Calculated properties

Task: estimate the DD-PBE0 on HSE06 geometries result for the point defect Nb<sub>i</sub> in Si-I (charge 0, spin 1/2, about C3v symmetry, nucleus: Si with 4 Si at 2.32 to 2.48 Å and 1 Nb at 2.46 Å, 2.46 Å from the atom with the most spin, mean of 3 alike) (remark: sensitive to the k-mesh; rough, as it's sensitive to the k-mesh; the isotropic part lacks core polarization).
Answer: Si-29 contact hyperfine constant 6.49 MHz and ²⁹Si anisotropic HFCC A<sub>aniso</sub> (A∥ = A<sub>iso</sub> + 2A_aniso) -0.68 MHz